| compound | case | theory | remark | result |
|---|---|---|---|---|
| InGaZnO₄ with an amorphous structure | Ga atom (with a share of the trapped electrons; neighbours O at 1.84, 1.97 and 2.02 Å; nearest metal Zn at 2.58 Å; 1.48 Å from the defect) at an O vacancy with one H 2.3 Å away (charge -1; as H on metal; the missing O was bonded to 1 In and 2 Ga; the metals nearest to the vacant site are Ga at 1.5 Å, Zn at 1.6 Å, Zn at 2.3 Å, Ga at 2.5 Å and Ga at 3.0 Å) | DFT (r2SCAN) | a learned potential made the glass; metals trap two of the electrons, and in HSE06 such forms are almost never as stable as charge +1 | increase in s-electron count within the atomic sphere relative to the same atom without the defect 0.13 |
| bond-breaking step CH₃CH(CH₃)OH* → CH₃CH(CH₂)OH* + hydrogen adatom on ruthenium (0001) with a preadsorbed CH₂CHCHCH₂ density of 2.0 nm⁻² | 1.02 nm² cell | harmonic transition-state theory on RPBE//rev-vdW-DF2 | may be too fast, as any rise to the separated fragments isn't counted; the reactant is unbound in this method, so this means little | log10 of the forward rate coefficient in s⁻¹ at 200 °C 2.5; log10 of the forward rate coefficient in s⁻¹ at 300 °C 4.2; log10 of the forward rate coefficient in s⁻¹ at 400 °C 5.5 |